Computed values

Task: estimate the r2SCAN result for Bi7V8ReO32 in P1.
Answer: crystal density 6.65 g/cc, energy relative to competing phases 67 meV per atom and E_coh 5.22 eV per atom

Q: What does r2SCAN give for tetragonal Sn3AuRb in I4mm?
A: The crystal density is 7.31 g/cc, the energy relative to competing phases is -3 meV per atom, the E_coh is 3.05 eV per atom and the total DOS at the Fermi energy is 0.41 per eV per atom.

Q: What does r2SCAN+rVV10 give for AlB2-type HfB2 in P6/mmm?
A: The crystal density is 11.27 g/cc, the energy relative to competing phases is -276 meV per atom, the E_coh is 7.53 eV per atom and the total DOS at the Fermi energy is 0.09 per eV per atom.
In the lab, it shows a density of 11.2 g/cm³ (ceramic, bulk density) and a cohesive energy of 7.24 eV per atom (hexagonal, atomization energy from thermochemical data at 298 K).

Task: estimate the r2SCAN result for monoclinic ZnNa2GeO4 in Pc.
Answer: crystal density 3.89 g/cc, energy relative to competing phases -20 meV per atom and E_coh 4.23 eV per atom

Q: What does r2SCAN+rVV10 give for In3AsSe6 in P-1?
A: The crystal density is 5.40 g/cc, the energy relative to competing phases is 34 meV per atom and the E_coh is 3.21 eV per atom.

Task: estimate the r2SCAN result for monoclinic Ti4C3 in C2/m.
Answer: crystal density 4.68 g/cc, energy relative to competing phases 116 meV per atom, E_coh 6.76 eV per atom and total DOS at the Fermi energy 0.37 per eV per atom

Task: estimate the r2SCAN result for orthorhombic Pd5Sc2Ge3 in Cmc2_1.
Answer: crystal density 8.52 g/cc, energy relative to competing phases 46 meV per atom, E_coh 4.77 eV per atom and total DOS at the Fermi energy 0.52 per eV per atom

Task: estimate the r2SCAN result for orthorhombic AuCdCsS2 in Cmme.
Answer: crystal density 5.84 g/cc, energy relative to competing phases -12 meV per atom and E_coh 3.10 eV per atom

Q: What does r2SCAN give for WMo in Fd-3m?
A: The crystal density is 14.72 g/cc, the energy relative to competing phases is 7 meV per atom, the E_coh is 6.80 eV per atom and the total DOS at the Fermi energy is 0.51 per eV per atom.

Task: estimate the r2SCAN result for rhombohedral Ir3Mg2Si in R-3m.
Answer: crystal density 11.66 g/cc, energy relative to competing phases 83 meV per atom and total DOS at the Fermi energy 0.74 per eV per atom

Task: estimate the r2SCAN+D4 result for orthorhombic Tm2Te5 in Cmcm.
Answer: crystal density 8.01 g/cc, energy relative to competing phases 45 meV per atom and total DOS at the Fermi energy 0.15 per eV per atom

Task: estimate the r2SCAN result for CaLa2Rh4Ge3 in P-4m2.
Answer: crystal density 8.01 g/cc, energy relative to competing phases 58 meV per atom, E_coh 5.20 eV per atom and total DOS at the Fermi energy 0.58 per eV per atom

Q: What does r2SCAN give for Cu2ZnSiSe4 in Pmn21?
A: The crystal density is 5.28 g/cc, the energy relative to competing phases is 2 meV per atom and the E_coh is 3.50 eV per atom.
Experiment gives it a density of 5.25 g/cm³.

Task: estimate the r2SCAN result for monoclinic TlRb3O3 in P2_1/c.
Answer: crystal density 5.27 g/cc, energy relative to competing phases -24 meV per atom and E_coh 3.04 eV per atom

Q: What does r2SCAN give for orthorhombic ZrSb in Cmcm?
A: The crystal density is 7.44 g/cc, the energy relative to competing phases is -47 meV per atom, the E_coh is 4.93 eV per atom and the total DOS at the Fermi energy is 0.63 per eV per atom.

Task: estimate the r2SCAN+rVV10 result for Mg2Ni3P in R-3m.
Answer: crystal density 5.66 g/cc, energy relative to competing phases -48 meV per atom, E_coh 4.13 eV per atom and total DOS at the Fermi energy 0.52 per eV per atom